When a substitutional indium impurity at the zinc site (In_Zn) in rhombohedral HgZnTe2 in R3m (site fraction 1/7) is calculated with MACE-MPA-0+D3(BJ) (machine-learned potential), the substitution energy is 0.5 eV.
We ran r2SCAN meta-GGA on the trigonal In6As3SbP2(10-10) surface in P31m (film 19.3 angstroms in thickness) and found that its electron affinity is 4.2 eV.
When the (11-20) surface of InGaAsSb in P3m1 (8.7 Å film) is calculated with PBE+D3 (remark: doubtful: it includes the strain energy of another functional's geometry), the surface energy is 0.4 J/m2.
Measurements on unstrained SiC (2H, P63mc) find a band gap of 3.2 eV. When 2H-SiC in P6_3mc ((0001) biaxial strain, ε∥ = -0.75%) is calculated with PBE0, the calculated widest gap near the Fermi level is 3.791 eV and the calculated gap between filled and empty levels is 3.791 eV.
In experiments on LaCuOSe (P4/nmm), the band gap is 2.82 eV (tetragonal, direct). When tetragonal LaCuOSe in P4/nmm is calculated with DFT (PBEsol), the calculated band gap is 1.4 eV.
When a two-dimensional crystal of monoclinic MnP2GeSe6 in C2 (layer count 1) is calculated with rev-vdW-DF2, the mean distance to the nearest neighbour is 2.335 Å, the height between the outermost atoms is 3.452 Å and the lattice constant a is 6.481 Å.
We ran PET-OMat-S (machine-learned potential) on a substitutional chromium impurity at the vanadium site (Cr_V) in tetragonal VFeN2 in P-4m2 (site fraction 1/8) and found that its substitution energy is 0.8 eV.
We ran DFT (PBEsol) on the rhombohedral InAl4Sb5(11-20) surface in R3m (film 6.6 angstroms in thickness) and found that its calculated band gap is 0.0 eV.
When a thin (010)-oriented layer of Ca2AgSi (thickness t ≈ 8 Å (ordered-cell indices), Hg substitution at the outermost Ag sites) is calculated with PBE+rVV10L, the density of states within about 0.2 eV of the Fermi level is 0.640 states/eV per atom.
We ran DFT (PBE) on a sheet of BiSbTa2Se8 (remark: doubtful: it includes the strain energy of another functional's geometry) and found that its energy of mixing from SbTaSe4 and BiTaSe4 as such sheets is 0.830 meV/atom.
When the orthorhombic AlSb(100) surface in Cmcm (film 10.9 angstroms in thickness) is calculated with DFT (PBEsol), the surface energy is 0.5 J/m2.
When the orthorhombic Cd2SnO4(010) surface (film 10.1 angstroms in thickness) is calculated with optB88-vdW, the calculated smallest direct gap is 0.616 eV.
We ran optB88-vdW on a sheet of BiSb5Se9 and found that its ionization energy is 5.8 eV.
When monoclinic In4Se3S in Cm is calculated with PBE+D3(BJ), the mean electron mass is 0.09 m_e.
We ran DFT (PBE) on the (100) surface of GaIn2NAs2 in I-4m2 (6.0 Å film) and found that its surface energy is 0.6 J/m2.
We ran BLYP on the tetragonal YScN2(110) surface in P4/mmm (film 16.5 angstroms in thickness) and found that its ionization energy is 3.0 eV.
We ran PET-OMAD-S (machine-learned potential) on V substituting for Si (site 3 of 3) in TaSiC2 in P3m1 (1 in 9) and found that its substitution energy is 0.1 eV.
We ran DFT (PBEsol) on a sheet of ZrSnS4 in P2/m (3 layers) and found that its electron affinity is 6.5 eV.
We ran HSE06 hybrid DFT on a two-dimensional crystal of AlB3N4 and found that its electron affinity is 1.3 eV.
When a two-dimensional crystal of rhombohedral ZnGeBr6 in R3 (layer count 1) is calculated with optB86b-vdW, the calculated smallest direct gap is 1.434 eV.
When the tetragonal Pb2SSe(110) surface in P4/mmm (film 9.0 angstroms in thickness) is calculated with PET-OMAD-S (machine-learned potential), the surface energy is 0.3 J/m2.
When orthorhombic Mo3WSi8 in Immm is calculated with DFT (PBE) (remark: doubtful: it includes the strain energy of another functional's geometry), the energy of formation is -0.4 eV/atom.
As measured, FePd3 (Cu3Au type, Pm-3m) has an ordered moment of 3.1 μB (for Fe, atomically ordered, neutron diffraction). We ran r2SCAN meta-GGA on orthorhombic FePd3 in Pmmm and found that its density of states within about 0.4 eV of the Fermi level is 0.702 states/eV per atom, its spin polarisation near the Fermi level is -47.50 % and its largest spin moment on one atom is 3.485 μB.
When monoclinic Ti3Co2NiGeSi2 in Pm is calculated with r2SCAN meta-GGA, the density of states within about 0.4 eV of the Fermi level is 0.683 states/eV per atom.
We ran DFT (PBE) on NbSiC2 in P63mc and found that its lattice constant a is 3.207 Å, its lattice constant c is 11.15 Å, its density is 4.849 g/cm³, its mean distance to the nearest neighbour is 1.967 Å and its shortest distance between two atoms is 1.932 Å.
When a substitutional selenium impurity at the chlorine site (Se_Cl) (2-fold site) in triclinic HfCl4 in P-1 (site fraction 1/24) is calculated with DFT-LDA, the net spin moment of the cell is 1 μB and the largest spin moment on one atom is 0.722 μB.
We ran PBE+D3(BJ) on a two-dimensional crystal of monoclinic Bi3SbSeTe5 in Cm (layer count 2) and found that its calculated smallest direct gap is 0.506 eV.
When the orthorhombic Ag2Se(010) surface in Cmcm (film 7.8 angstroms in thickness) is calculated with DFT (PBE), the ionization energy is 5.1 eV.
When a neutral nitrogen-site vacancy (V_N) (next to 1 In and 5 Sc) in monoclinic YSc3InN5 in Cm (relative to the pure elements, supercell of 30 atoms) is calculated with DFT (PBE) (remark: doubtful: it includes the strain energy of another functional's geometry), the defect formation energy is 3.2 eV.
When tetragonal Hf5AlN8 in I-4m2 (pair in the far arrangement) is calculated with DFT (PBEsol) (remark: doubtful: the moment doesn't fit the electron count, so bands are partly filled on this k-mesh), the net spin moment of the cell is 1.663 μB and the largest spin moment on one atom is 0.085 μB.
We ran TPSS on Ga substituting for Ge (site 2 of 2) in HfZrGe2O8 in I-4 (12.5% Ga) and found that its net spin moment of the cell is 1 μB and its largest spin moment on one atom is 0.092 μB.
We ran DFT (PBE) on a thin (010)-oriented layer of TiIrSi2 (thickness t ≈ 9 Å (ordered-cell indices), Ge substitution at the outermost Si sites) and found that its density of states within about 0.2 eV of the Fermi level is 0.676 states/eV per atom.